Simulation summary

1. m-HfO2(001) surface hydroxylated with 7.6 bridge-bonded OH per nm², reaction O-H* + Ta(NMe2)5 → O-Ta(NMe2)4* + HNMe2 (first ligand exchange), 1.06 nm² cell: r2SCAN+rVV10 (remark: this method missed its lab check on barriers; crowded by its periodic images) activation barrier (from the adsorbed state) 0.11 eV, transition-state energy (relative to the separated reactants) -1.10 eV, reverse barrier (from the adsorbed products) 0.16 eV
2. gas-phase oxidative addition of SiH2Cl2 to IrCl3 to form IrH(SiHCl2)Cl3: PW6B95-D3(BJ)//ωB97X-D3(BJ) (remark: the same calculation in ωB97M-V missed its lab check on activation energies; strong spin-orbit coupling is left out) transition-state enthalpy at 298 K (relative to the separated reactants, triplet path, step 1 of 2) -35.7 kJ/mol